Simulation summary

formula, space group, method, mh* (ab plane) [m₀], c-axis hole effective mass [m₀]
P2TeS6, R3, r2SCAN+rVV10, 2.5, 0.92
tetragonal K3AuO2, "P4_2/mnm, No. 136", r2SCAN meta-GGA, 6.2, 24